DFT results

* LaScAl2O6 (P-3m1): MACE-MPA-0 (machine-learned potential) compression modulus 154 GPa
* trigonal TaMoSi2C4 (P3m1): DFT-PBEsol compression modulus 214 GPa
* cubic intermetallic Y2AuMg (Fm-3m), on the lattice of Y2AuZn: DFT (r2SCAN) compression modulus 89 GPa
* tetragonal intermetallic TiPd (P4/nmm): PET-MAD-S 1.6 (machine-learned potential) compression modulus 132 GPa
* rhombohedral Li5HF4 (R-3m): PET-MAD-S 1.6+D3(BJ) (machine-learned potential) compression modulus 67 GPa
* cubic VTe2 (vanadium ditelluride) (Pa-3): rVV10 compression modulus 60 GPa
* cubic intermetallic Pt7Pb (Fm-3m), on the lattice of Pt7Ge: GFN1-xTB (tight binding) compression modulus 248 GPa
* orthorhombic FeSbP (Pmn21), on the lattice of RuSbP: DFT-PBEsol compression modulus 84 GPa
* rhombohedral lanthanum aluminum gallium oxide La2AlGaO6 (R-3): SevenNet-0 (machine-learned potential) compression modulus 167 GPa
* infinite-layer YNiO2: MACE-MPA-0 (machine-learned potential) compression modulus 169 GPa
* orthorhombic hafnium niobium tungsten nitride Hf4NbWN6 (Amm2): PET-OMat-S (machine-learned potential) compression modulus 283 GPa
* trigonal barium magnesium copper antimonide Ba3Mg2Cu2Sb4 (P-3m1): SevenNet-l3i5+D3(BJ) (machine-learned potential) compression modulus 45 GPa